With HSE06 at r²SCAN's lattice, we obtain for Cl on Se's site next to In on Zn's site in zinc-blende ZnSe (space group F-43m) (charge 0, Cs symmetry) (remark: the structure may be metastable in r2SCAN) a mean bond length d_Cl–Zn from the defect Cl to its 2 nearest Zn atoms (64-atom host supercell, 1×1×1 k-mesh) of 2.365 Å.